Simulation summary

r²SCAN+D3(BJ) predicts that a nanosheet of Ga<sub>2</sub>InSe<sub>3</sub> [Cm] (thickness of 2 layers) (remark: doubtful) has an E<sub>vac</sub> − E<sub>VBM</sub> of 5.6 eV.

optB88-vdW gives the (010) surface plane of FeMoP [Pnma] (film thickness 5.5 Å) (remark: doubtful) a N(E) within ~0.2 eV of E<sub>F</sub> of 1.233 states/eV per atom.

vdW-DF-C09 gives neutral Va<sub>Se</sub> in a sheet of ordered In<sub>0.5</sub>Ga<sub>0.5</sub>S<sub>0.5</sub>Se<sub>0.5</sub> (36 atoms/cell) a computed largest E<sub>g</sub> near the Fermi energy of 0.771 eV and a computed HOMO-LUMO energy gap ΔE<sub>HL</sub> of 0.771 eV.

rev-vdW-DF2 predicts that In<sub>Hf</sub> in TiHf<sub>2</sub>S<sub>6</sub> [P-3m1] (doped with 12.5% indium) (remark: doubtful) has a total spin magnetic moment of the cell of 0.197 μB and a maximum local spin moment of 0.008 μB.

SevenNet-l3i5 (machine-learned potential) gives RuTiCa<sub>2</sub>Ba<sub>2</sub>O<sub>8</sub> [Amm2] (remark: doubtful: the cell and its end members may not have kept one structure) an energy relative to the composition-weighted average of BaCaRuO<sub>4</sub> and BaCaTiO<sub>4</sub> in their I4mm forms of -4.658 meV atom⁻¹.

PBEsol gives the (11-20) surface plane of Al<sub>2</sub>GaPAs<sub>2</sub> [P3m1] (film thickness 7.9 Å) a conduction band minimum below the vacuum level of 4.3 eV.

PBEsol gives Zn<sub>As</sub> (next to 3 As, 2 Hf and 3 Mo) in MoHfAs<sub>4</sub> [Cm] (on 1 of 24 sublattice sites) an a of 9.367 Å, a lattice constant b of 3.350 Å, a c-axis length of 7.813 Å, an avg. dopant–NN distance (8 neighbors) of 2.913 Å and a relative change in mean atomic volume of -0.089 %.

PBE gives the (101) surface plane of Sn<sub>2</sub>Co [I4/mcm] (film thickness 6.1 Å) (remark: doubtful: it includes the strain energy of another functional's geometry) a surface energy per unit area of 0.6 J/m^2.

MS2 gives the (100) surface plane of Al<sub>4</sub>CuPt [I422] (film thickness 12.3 Å) a N(E) within ~0.2 eV of E<sub>F</sub> of 0.431 states/eV per atom.

PET-OMAD-S (machine-learned potential) gives neutral Va<sub>Ta</sub> (site 1 of 2) in TaC [P6<sub>3</sub>mc] (Ta-rich environment, 32 atoms per supercell) an energy of formation of 4.3 eV.

PBE+D3(BJ) gives a nanosheet of HfSSe [P3m1] (thickness of 3 layers) an E<sub>vac</sub> − E<sub>VBM</sub> of 5.7 eV.

PBE+rVV10L gives the (10-10) surface of Mg2ZnO3 [P-3m1] (5.2 Å film) a conduction band minimum below the vacuum level of 4.3 eV.

PBE gives a (001) film of FeSb2 (about 8 Å thick, with Ni for the outermost Fe) a total magnetic moment per atom of 0.2 μB per atom.

PBEsol predicts that Fe<sub>Co</sub> (next to 6 Co, 1 Ge and 6 Si) in ordered CoGe<sub>0.25</sub>Si<sub>0.75</sub> [R3] (on 1 of 16 sublattice sites) has an a of 6.261 Å, a c-axis length of 7.709 Å, an avg. dopant–NN distance (13 neighbors) of 2.536 Å and a relative change in mean atomic volume of 0.138 %.

PBEsol predicts that Sn<sub>Al</sub> (site 3 of 3) in ordered Ga<sub>0.5</sub>Al<sub>1.5</sub>BN<sub>3</sub> [Cm] (on 1 of 9 sublattice sites) has a substitution energy of 6.0 eV.

vdW-DF-cx gives PtSnSSe<sub>3</sub> [P3m1] a N(E) within ~0.4 eV of E<sub>F</sub> of 0.179 states/eV per atom.

PBE predicts that the (11-20) surface plane of rhombohedral Sb [R-3m] (film thickness 4.4 Å) has a surface energy per unit area of 0.2 J/m^2.

PET-OMat-S (machine-learned potential) gives neutral Va<sub>W</sub> (site 1 of 2) in W<sub>2</sub>TaN<sub>3</sub> [P31c] (36-atom simulation cell, with respect to the elemental phases) an energy of formation of -1.6 eV.

r2SCAN predicts that the (010) surface plane of NaNO<sub>2</sub> [Imm2] (film thickness 5.5 Å) has an E<sub>vac</sub> − E<sub>VBM</sub> of 6.7 eV.

PBE+D3(BJ) predicts that ZnCa<sub>3</sub>F<sub>8</sub> [Pm-3m] (remark: doubtful: it includes the strain energy of another functional's geometry) has a ΔH<sub>f</sub> of -3.5 eV per atom.

r2SCAN predicts that SrH<sub>2</sub> [Fm-3m] has a largest normal-mode wavenumber at the simulation cell's Brillouin-zone center of 1037 1/cm.

HSE06@PBE gives N<sub>O</sub> (site 4 of 6) in ordered In<sub>0.5</sub>Al<sub>1.5</sub>O<sub>3</sub> [Cm] (doped with 5.56% nitrogen) a computed largest E<sub>g</sub> near the Fermi energy of 2.759 eV, a computed HOMO-LUMO energy gap ΔE<sub>HL</sub> of 1.613 eV, a total spin magnetic moment of the cell of 1 μB and a maximum local spin moment of 0.219 μB.

r2SCAN gives a neutral C vacancy in Hf2CN [R-3m] (28-atom cell) a N(E) within ~0.4 eV of E<sub>F</sub> of 0.239 states/eV per atom.

GFN1-xTB (tight binding) predicts that AlB4N5 [R3m] has a Hill shear modulus of 211.0 GPa, a Hill Young's modulus E<sub>H</sub> of 510.1 GPa, an elastic stiffness coefficient c<sub>11</sub> of 612.9 GPa, an elastic stiffness coefficient c<sub>12</sub> of 134.8 GPa and an elastic stiffness coefficient c<sub>13</sub> of 120.1 GPa.